DFT results

| crystal | case | method | remark | bond distance R(Ta–H) [Å] |
|---|---|---|---|---|
| uncovered (110) face of tantalum | surface Ta atom (bonded to H and 10 Ta, and to P of the adsorbate; 0.1 Å above the adsorbate-free surface's top heavy atom; Ta-Ta 2.78 to 3.55 Å, Ta-adsorbate P 2.43 Å; one of 2 alike) beside reacted PH3 (split into P (on Ta) and 3 × H (on Ta)), coverage = 0.81/nm2 | r2SCAN+rVV10 | other products may be lower | 2.05 |